DFT results

LuNiSn4 in Cmmm, r2SCAN structure, axes a < c < b / DFT-PBEsol / ρ₀λ product along a (constant mean free path approximation) 13.0 ×10⁻¹⁶ Ω m² / product of bulk resistivity and electron mean free path for current along b, with constant mean free path 47.1 ×10⁻¹⁶ Ω m² / ρ₀λ product along c (constant mean free path approximation) 16.7 ×10⁻¹⁶ Ω m² / resistivity times electron mean free path (same λ for all states, from the directional mean of the conductivity) 19.0 ×10⁻¹⁶ Ω m²
NiAs-type AuSn / LAK (remark: not checked against measurements) / ρ₀λ product along a (constant mean free path approximation) 10.8 ×10⁻¹⁶ Ω m² / ρ₀λ product along c (constant mean free path approximation) 12.1 ×10⁻¹⁶ Ω m² / directionally averaged resistivity–mean free path product, constant-λ approximation 11.2 ×10⁻¹⁶ Ω m²
TiCu2P in I4_1/amd, No. 141, at the r2SCAN equilibrium geometry / LAK / ρ₀λ product along a (constant mean free path approximation) 15.1 ×10⁻¹⁶ Ω m² / ρ₀λ product along c (constant mean free path approximation) 23.6 ×10⁻¹⁶ Ω m² / resistivity times electron mean free path (same λ for all states, from the directional mean of the conductivity) 17.1 ×10⁻¹⁶ Ω m²
Li3Tl in Fm-3m, r2SCAN structure / r²SCAN + SOC / ρλ at constant λ 11.1 ×10⁻¹⁶ Ω m²
Ca2Pd3Ge in R-3m, No. 166 / RPBE (remark: not checked against measurements) / ρ₀λ product along a (constant mean free path approximation) 27.7 ×10⁻¹⁶ Ω m² / ρ₀λ product along c (constant mean free path approximation) 13.8 ×10⁻¹⁶ Ω m² / directionally averaged resistivity–mean free path product, constant-λ approximation 20.8 ×10⁻¹⁶ Ω m²
NaMo6Se8 in R-3, No. 148, at the r2SCAN equilibrium geometry / DFT-r2SCAN / ρ₀λ product along a (constant mean free path approximation) 41.2 ×10⁻¹⁶ Ω m² / ρ₀λ product along c (constant mean free path approximation) 69.1 ×10⁻¹⁶ Ω m² / resistivity times electron mean free path (same λ for all states, from the directional mean of the conductivity) 47.6 ×10⁻¹⁶ Ω m²
La3Sn7 in Cmmm, No. 65, r2SCAN cell and atomic positions, with b > c > a / r²SCAN + SOC / ρ₀λ product along a (constant mean free path approximation) 22.1 ×10⁻¹⁶ Ω m² / product of bulk resistivity and electron mean free path for current along b, with constant mean free path 34.8 ×10⁻¹⁶ Ω m² / ρ₀λ product along c (constant mean free path approximation) 26.7 ×10⁻¹⁶ Ω m² / resistivity times electron mean free path (same λ for all states, from the directional mean of the conductivity) 26.9 ×10⁻¹⁶ Ω m²
Ni4B3 in C2/c, r2SCAN structure, axes b < a < c / LAK / resistivity times electron mean free path (same λ for all states, from the directional mean of the conductivity) 16.2 ×10⁻¹⁶ Ω m²
L12 ZrRh3 / TASK (remark: not checked against measurements) / ρλ at constant λ 7.25 ×10⁻¹⁶ Ω m²
pyrite-type RhSe2, at the r2SCAN equilibrium geometry / DFT-r2SCAN / ρλ at constant λ 12.1 ×10⁻¹⁶ Ω m²
beta1-Cu3Al in Fm-3m, r2SCAN structure / DFT-r2SCAN (remark: the lattice has imaginary phonons at 295 K in one or more functionals) / ρλ at constant λ 7.16 ×10⁻¹⁶ Ω m²
Ni3Sb in Pmmn, with the a axis shorter than b / RPBE (remark: not checked against measurements) / ρ₀λ product along a (constant mean free path approximation) 7.15 ×10⁻¹⁶ Ω m² / product of bulk resistivity and electron mean free path for current along b, with constant mean free path 12.5 ×10⁻¹⁶ Ω m² / ρ₀λ product along c (constant mean free path approximation) 9.39 ×10⁻¹⁶ Ω m² / directionally averaged resistivity–mean free path product, constant-λ approximation 9.19 ×10⁻¹⁶ Ω m²
LiPtAl2 in Fm-3m, r2SCAN structure / LAK / ρλ at constant λ 10.7 ×10⁻¹⁶ Ω m²
RbTe2O6 in Fd-3m, r2SCAN structure / DFT-PBEsol / ρλ at constant λ 140 ×10⁻¹⁶ Ω m²
B2 IrAl in Pm-3m, r2SCAN structure / DFT-HSE06 / ρλ at constant λ 26.9 ×10⁻¹⁶ Ω m²
Pd3In in Pm-3m, No. 221 / DFT-PBEsol (remark: not checked against measurements) / ρλ at constant λ 9.52 ×10⁻¹⁶ Ω m²
TiNi2Cu in Pmmn, with the a axis shorter than b / DFT-r2SCAN (remark: not checked against measurements) / ρ₀λ product along a (constant mean free path approximation) 9.04 ×10⁻¹⁶ Ω m² / product of bulk resistivity and electron mean free path for current along b, with constant mean free path 10.1 ×10⁻¹⁶ Ω m² / ρ₀λ product along c (constant mean free path approximation) 22.1 ×10⁻¹⁶ Ω m² / directionally averaged resistivity–mean free path product, constant-λ approximation 11.8 ×10⁻¹⁶ Ω m²
YNiAl in P-62m, No. 189, at the r2SCAN equilibrium geometry / LAK / ρ₀λ product along a (constant mean free path approximation) 17.8 ×10⁻¹⁶ Ω m² / ρ₀λ product along c (constant mean free path approximation) 7.64 ×10⁻¹⁶ Ω m² / resistivity times electron mean free path (same λ for all states, from the directional mean of the conductivity) 12.3 ×10⁻¹⁶ Ω m²
Pd5SnSi in P4/mmm, No. 123, at the r2SCAN equilibrium geometry / r²SCAN + SOC / ρ₀λ product along a (constant mean free path approximation) 31.5 ×10⁻¹⁶ Ω m² / ρ₀λ product along c (constant mean free path approximation) 26.2 ×10⁻¹⁶ Ω m² / resistivity times electron mean free path (same λ for all states, from the directional mean of the conductivity) 29.5 ×10⁻¹⁶ Ω m²
Y5Ru2 in C2/c, r2SCAN structure, axes b < c < a / DFT-PBEsol / resistivity times electron mean free path (same λ for all states, from the directional mean of the conductivity) 31.7 ×10⁻¹⁶ Ω m²
Zr5Sb3P in P6_3/mcm, No. 193, at the r2SCAN equilibrium geometry / DFT-PBEsol / ρ₀λ product along a (constant mean free path approximation) 24.7 ×10⁻¹⁶ Ω m² / ρ₀λ product along c (constant mean free path approximation) 13.1 ×10⁻¹⁶ Ω m² / resistivity times electron mean free path (same λ for all states, from the directional mean of the conductivity) 19.1 ×10⁻¹⁶ Ω m²
YPd in Cmcm, No. 63, r2SCAN cell and atomic positions, with b > c > a / DFT-HSE06 / ρ₀λ product along a (constant mean free path approximation) 12.8 ×10⁻¹⁶ Ω m² / product of bulk resistivity and electron mean free path for current along b, with constant mean free path 23.0 ×10⁻¹⁶ Ω m² / ρ₀λ product along c (constant mean free path approximation) 8.65 ×10⁻¹⁶ Ω m² / resistivity times electron mean free path (same λ for all states, from the directional mean of the conductivity) 12.6 ×10⁻¹⁶ Ω m²
MoNiP in P-62m, No. 189, at the r2SCAN equilibrium geometry / r²SCAN + SOC / ρ₀λ product along a (constant mean free path approximation) 16.2 ×10⁻¹⁶ Ω m² / ρ₀λ product along c (constant mean free path approximation) 17.9 ×10⁻¹⁶ Ω m² / resistivity times electron mean free path (same λ for all states, from the directional mean of the conductivity) 16.8 ×10⁻¹⁶ Ω m²
ullmannite-type PdSbTe, at the r2SCAN equilibrium geometry / r²SCAN + SOC / ρλ at constant λ 20.9 ×10⁻¹⁶ Ω m²